| compound | case | functional | remark | thermodynamic charge-state transition energy (0/-1) from the valence band top of Si0.75Ge0.25 [eV] |
|---|---|---|---|---|
| interstitial H near the interface of SiO2 on relaxed Si0.75Ge0.25(001) | z = 5.8 Å into a-SiO2 (z = 0 at interface 2), nearest bonded atoms 1 O at q = +1 and 1 Si at q = -1 | TASK | one site in one model; one charge is only metastable; its depth differs with its charge; the same calculation in HSE06 missed its lab check | -0.49 |